Calculated properties

Within r²SCAN+SOC, electrons as charge carriers in CaO3Ti (space group Imma, no. 74) is found to have a highest power factor over relaxation time (with a coefficient of at least 100 microvolt per K, 300 K) of 21 ×10¹⁰ W/(m K² s). Electrons as charge carriers in As2Se2Te (space group R-3m, no. 166) was studied in r²SCAN+SOC (remark: The undoped crystal's own electrons and holes change the coefficient by 10 μV/K or more up to 10¹⁹ per cm³ at 600 K and up to 10¹⁹ at 900 K, and the second set's often at heavier doping and lower temperature too. Those values hang on the gap, and on giving electrons and holes the same relaxation time. r2SCAN usually makes a gap too narrow. HSE06 gives these bands a gap of 0.52 eV), where its highest power factor over relaxation time (with a coefficient of at least 100 microvolt per K, 300 K) equals 7.3 ×10¹⁰ W/(m K² s).